Calculated properties

formula, space group, theory, remark, electron effective mass m* [m0]
Y2AlInO6, "Cm, No. 8", r2SCAN meta-GGA, -, 0.47
CsGaF4, "P4/mmm, No. 123", r2SCAN meta-GGA, -, 0.52
KTlI2, "R3m, No. 160", r2SCAN meta-GGA, -, 0.37
CsRb4F5, C2/m, r2SCAN meta-GGA, -, 0.46
Cu2CdGeS2Te2, "Fmm2, No. 42", HSE06 hybrid DFT, -, 0.13
SbSO3F, "P2_1/m, No. 11", N12, -, 0.93
SrH4O2Br2, C2/m, MS0, -, 0.46
CsTaTeO6, P312, GGA-PBEsol, -, 0.62
Al2Se5, "C2/m, No. 12", optB88-vdW, -, 0.26
Sc2MgO4, "R3m, No. 160", GGA-PBEsol, -, 0.81
CsScO2, P63/mmc, r2SCAN+SOC, -, 0.43
Li3AgBr4, "I-42m, No. 121", PBEsol+D3(BJ), -, 0.37
AcTlSe2, "R-3m, No. 166", GGA-PBEsol, doubtful, 0.21
Ga4P2AsSb, P-4m2, r2SCAN meta-GGA, -, 0.09
Be3ZnS3Se, "R3m, No. 160", r2SCAN meta-GGA, -, 0.38
Cs5AgO2Te, P4/mmm, r2SCAN meta-GGA, -, 0.58